Computed values

Within r²SCAN, the (110) RhAu2Zn3 surface (P4/mmm, #123) (film thickness 8.6 Å) (remark: doubtful) is found to have a DOS within ~0.2 eV of EF of 0.343 states/eV per atom.